Within WC, vanadium replacing Zr (next to 4 S and 4 Se) in a sheet of ZrSeS₂ (1 in every 8 substituted) is found to have a net spin moment of the cell of 1 μB and a largest spin moment on one atom of 1.020 μB.
I substituting for Se (next to 1 Bi and 2 Sb) in a sheet of BiSbSe2Te (1 in 8) was studied in PBEsol (remark: doubtful), where its net spin moment of the cell equals 0.383 μB and its largest spin moment on one atom equals 0.021 μB.
Within PBE, Si replacing As (SiAs) (site 1 of 2) in MgH₄As₂O₈ [P-1, no. 2] (1 in every 4 substituted) is found to have a net spin moment of the cell of 1 μB and a largest spin moment on one atom of 0.262 μB.
Within PBEsol, Al replacing Sn (AlSn) (site 1 of 3) in ordered Sn₀.₅Si₀.₅C [P3m1, no. 156] (1 in every 9 substituted) (remark: doubtful) is found to have a net spin moment of the cell of 0.248 μB and a largest spin moment on one atom of 0.017 μB.
Within PBE, a neutral Zn vacancy in ZnAl2S4 [Fd-3m] (28-atom cell) (remark: doubtful: the moment doesn't fit the electron count, so bands are partly filled on this k-mesh) is found to have a net spin moment of the cell of 1.221 μB and a largest spin moment on one atom of 0.123 μB.
Within PBE, S replacing P (SP) in ordered AlP₀.₂As₀.₈ [R3m, no. 160] (1 in every 4 substituted) (remark: doubtful) is found to have a net spin moment of the cell of 0.175 μB and a largest spin moment on one atom of 0.008 μB.
A neutral Se vacancy in SrSe [Fm-3m] (32-atom cell) was studied in PBE0 (remark: doubtful), where its net spin moment of the cell equals 0.000 μB.
Within rVV10, a neutral missing N atom (VN) (site 6 of 6) in AlB₅N₆ [Cm, no. 8] (36 atoms/cell) is found to have a net spin moment of the cell of 1 μB and a largest spin moment on one atom of 0.051 μB.
Hg replacing Al (HgAl) in magnesium indium aluminum oxide (MgInAlO₄) [R3m, no. 160] (1 in every 4 substituted) was studied in PBE+D3(BJ) (remark: doubtful), where its net spin moment of the cell equals 0.478 μB and its largest spin moment on one atom equals 0.104 μB.
Within PBEsol, a neutral missing Ga atom (VGa) in ordered Ga₀.₅Al₀.₅Sb₀.₂₅P₀.₂₅As₀.₅ [Fmm2, no. 42] (32 atoms/cell) (remark: doubtful) is found to have a net spin moment of the cell of 0.209 μB and a largest spin moment on one atom of 0.025 μB.
A neutral missing K atom (VK) in potassium tantalate (KTaO₃) [Pm-3m, no. 221] (35 atoms/cell) was studied in PBE, where its net spin moment of the cell equals 0.991 μB and its largest spin moment on one atom equals 0.053 μB.
Within PBEsol+D3(BJ), a neutral F interstitial in SnSi4C5 [P3m1] (30-atom cell) (remark: doubtful) is found to have a net spin moment of the cell of 0.116 μB and a largest spin moment on one atom of 0.012 μB.